Simulation summary

[r2SCAN] orthorhombic BaIrAl2 (Cmcm, No. 63): resistivity times mean free path along worst axis = 61.8 ×10⁻¹⁶ Ω m²
[r²SCAN+rVV10 shifted to the HSE06 gap] monoclinic C14H17NO3S (P2_1, No. 4): refractive index at long wavelengths = 1.74, electronic permittivity = 3.03, refractive index at 589 nm = 1.78, birefringence at long wavelengths = 0.056, birefringence at 589 nm = 0.062, Abbe number = 27
[r2SCAN] orthorhombic NbSn2 (Fddd, No. 70): mean Bader basin volume (Nb) = 16.9 Å³, mean Bader basin volume (Sn) = 25.4 Å³
[r2SCAN] tetragonal YNi4Sn6 (I-42m, No. 121): electrons per atom (filled shells, Sn 5p) = 2.7, band centre from the Fermi level (filled shells, Sn 5p) = -3.81 eV
[r2SCAN] monoclinic Ti5Zn2Ga5 (C2/m, No. 12): states at the Fermi level = 0.46 per eV per atom
[r2SCAN] rhombohedral Ta2GeC (R3m, No. 160): calculated band gap with spin-orbit coupling = 0.00 eV
[r2SCAN] monoclinic BaMg11Al (C2/m, No. 12): states at the Fermi level per eV per atom of its element (Ba 5d) = 1.04, states at the Fermi level per eV per atom of its element (Al 3p) = 0.47
[r2SCAN] monoclinic Ca2Ag2In (C2/c, No. 15): colour CIELAB (L*) = 87, colour CIELAB (a*) = -1, colour CIELAB (b*) = 2, colour CIELAB (C*) = 2
[r²SCAN+rVV10] orthorhombic SrLaPd (Cmcm, No. 63): elastic constant (C44) = 17.5 GPa, elastic constant (C55) = 13.0 GPa, elastic constant (C66) = 9.0 GPa
[r²SCAN+rVV10] tetragonal Cs3Cd2Br2Cl5 (I4/mmm, No. 139): distance to the next valence band = 0.09 eV
[r2SCAN] silicon-III: plasma frequency = 0.61 eV, rms Fermi velocity = 2.53 ×10⁵ m/s, resistivity times mean free path = 361 ×10⁻¹⁶ Ω m²
[r2SCAN] tetragonal Ti8NiZn3 (P4/mmm, No. 123): elastic constant (C11) = 209 GPa, elastic constant (C12) = 65.3 GPa, elastic constant (C13) = 114 GPa, elastic constant (C33) = 150 GPa, elastic constant (C44) = 105 GPa, elastic constant (C66) = 46.7 GPa
[r²SCAN+rVV10] rhombohedral Y8InSb3Te4 (R-3m, No. 166): elastic constant (C11) = 109 GPa, elastic constant (C12) = 32.7 GPa, elastic constant (C13) = 45.2 GPa, elastic constant (C33) = 94.2 GPa, elastic constant (C44) = 52.9 GPa, elastic constant (C14) = -19.8 GPa
[r2SCAN] LaIrZn2 (Cmcm), 193Ir Mössbauer spectrum: isomer shift against Ir metal (Ir) = 1.29 mm/s
[r²SCAN+U+rVV10] triclinic MoSe6ICl6 (P-1, No. 2): formation energy = -0.45 eV per atom
[r2SCAN] cubic Pt3Sb2S2 (I2_13, No. 199): interband ε2 (0.5 eV) = 65, interband ε2 (0.75 eV) = 56, interband ε2 (1 eV) = 50, interband ε2 (1.25 eV) = 28, interband ε2 (1.5 eV) = 25, interband ε2 (2 eV) = 16
[r2SCAN] orthorhombic Hf3AsN (Cmcm, No. 63): states at the Fermi level per eV per atom of its element (Hf 5d) = 0.37, states at the Fermi level per eV per atom of its element (As 4s) = 0.012, states at the Fermi level per eV per atom of its element (As 4p) = 0.087, states at the Fermi level per eV per atom of its element (N 2p) = 0.059
[r2SCAN] ScMg2Ir2 (Cmmm): states at the Fermi level = 0.29 per eV per atom
[r2SCAN] Ni5Al2 (Cccm): mean Bader charge (Ni) = -0.78 e, mean Bader charge (Al) = 1.96 e
[r2SCAN] rhombohedral ordered PdIn0.25Ga0.75 (R3, No. 146): interband ε2 (0.5 eV) = 44, interband ε2 (0.75 eV) = 42, interband ε2 (1 eV) = 23, interband ε2 (1.25 eV) = 20, interband ε2 (1.5 eV) = 21, interband ε2 (2 eV) = 29
[r2SCAN] monoclinic LiPdAu2O4 (C2/m, No. 12): mean interband ε2 from 800 to 2500 nm = 6.3
[r²SCAN+U] monoclinic NaTaVO5 (C2/c, No. 15): mean Bader charge (Na) = 0.91 e, mean Bader charge (Ta) = 3.07 e, mean Bader charge (V) = 2.15 e, mean Bader charge (O) = -1.23 e
[r2SCAN] ScPd8Sn2 (Immm): colour CIELAB (L*) = 79, colour CIELAB (a*) = 3, colour CIELAB (b*) = 0.00, colour CIELAB (C*) = 3
[r2SCAN] tetragonal GdCo2Si2 (I4/mmm, No. 139): shear modulus = 106 GPa, Young's modulus = 257 GPa, Poisson ratio = 0.22, density = 7.53 g/cm³, hydrostatic bulk modulus = 151 GPa, universal anisotropy index = 0.26